Computed values

Q: What does harmonic transition-state theory on r²SCAN+rVV10//rev-vdW-DF2 give for the reaction Al(N(CH3)2)2* + ScCl3* → Al(N(CH3)2)2Cl* + ScCl2* on Al/Sc-terminated Al3Sc(111) (remark: the same calculation in rev-vdW-DF2 missed its lab check on barriers)?
A: The log10 k_fwd (s⁻¹ per site, unit coverages) at 200 °C is 1.2, the log10 k_fwd (s⁻¹ per site, unit coverages) at 300 °C is 3.1, the log10 k_fwd (s⁻¹ per site, unit coverages) at 400 °C is 4.5 and the 300 °C reverse rate constant per site at unit coverages, log10(k/s⁻¹) is 9.8.

Q: What does r2SCAN meta-GGA give for a single F-for-O substitution in a low-density model of amorphous InGaZnO4 at 5.24 g/cm³ (at an O site originally bonded to Zn at 1.86 Å, Zn at 1.89 Å, In at 2.05 Å, Fermi level at the conduction band minimum, against ½F2 and ½O2) (remark: a learned potential made the glass; not checked against measurements; one site in one model; in a larger cell the conduction band may take its electrons; includes a lasting rearrangement of the glass)?
A: The E^f (q = -1) is 0.48 eV.

Task: estimate the LAK on r²SCAN geometries result for GaAs (F-43m) with a substitutional magnesium concentration of 1.4×10²¹ cm⁻³ (6.25% of the gallium sublattice) (periodic array of neutral dopants, at the undoped r2SCAN lattice, no spin-orbit coupling) (remark: the same calculation in HSE06 missed its lab check).
Answer: ΔEBM (pristine host, rigid-band model, equal hole density) 0.627 eV, optical effective mass of the undoped host at the same hole concentration in the rigid-band approximation 0.453 m_e and bare plasma energy for the same number of holes in the rigid bands of the undoped host 2.05 eV

Q: What does HISS + transition-state theory with r²SCAN prefactors give for interstitial H in amorphous In-Ga-Zn oxide (In:Ga:Zn = 2:1:1) (mean over sites) (remark: a learned potential made the glass; not checked against measurements; in r2SCAN it would probably ionise first at some sites)?
A: The log10 of the jump rate in Hz at 100 °C, lowest-barrier H hop between metal neighbours, charge state -1 is 1.3, the log10 of the jump rate in Hz at 250 °C, lowest-barrier H hop between metal neighbours, charge state -1 is 4.7 and the log10 of the jump rate in Hz at 400 °C, lowest-barrier H hop between metal neighbours, charge state -1 is 6.6.

Task: estimate the r²SCAN+rVV10//rev-vdW-DF2 result for SiCl2I adsorbed on Si-terminated ZrSi2(021) (axes c < a < b) (remark: the same calculation in rev-vdW-DF2 missed its lab check).
Answer: formation energy referenced to gas-phase HCl, SiH4, HI and H2 -3.64 eV

Q: What does HSE06 hybrid DFT give for a Ga dopant on a Sr site in tausonite (O3SrTi) (with the pure elements as reservoirs) (remark: not checked against measurements)?
A: The defect formation energy at mid-gap is 3.92 eV, the favoured charge state with the Fermi energy at the middle of the band gap is 1 e, the formation energy at the VBM for charge state +1 is 2.25 eV and the formation energy at the VBM for charge state -1 is 8.16 eV.

Q: What does r2SCAN meta-GGA give for clean Al-terminated Ru2Al3(101) surface (Os2Al3-type structure) (cut with its top layer 0.58 Å above the next (Al) layer, termination variant 1, primitive surface cell) (remark: not checked against measurements)?
A: The R_inter (fraction of electrons reflected into another band) is 0.43.

Task: estimate the r²SCAN+rVV10 result for the etch step (*N)2SiF2 + CH2F2(g) → (*N)SiF3 + *N(CH2F) (CH2F2 breaking the Si-N back bond; once the site has reacted with 1 HF; the site also has a dative bond to *NH2) on NH2/NH-terminated β-Si3N4(0001) (6.0 and 6.0 nm⁻², respectively) (1.50 nm² cell).
Answer: atomic charge of the reacting Si atom at the transition state from Bader analysis 3.30 e, atomic charge of the reacting N atom at the transition state from Bader analysis -2.14 e, atomic charge of the reacting C atom at the transition state from Bader analysis 0.79 e and atomic charge of the reacting F atom at the transition state from Bader analysis -0.81 e